First-principles data

When Cs<sub>2</sub>Rb<sub>2</sub>SSe<sub>4</sub>Te (space group Cm) is calculated with hybrid DFT (HSE06), the mean distance from Rb to its 7 nearest neighbours is 3.693 Å and the mean distance from Cs to its 7 nearest neighbours is 3.662 Å.

We ran DFT-PBEsol on triclinic ordered Rb₀.₅K₀.₅Cl₂ (space group P1̄) and found that its mean distance from Rb to its 7 nearest neighbours is 3.257 Å.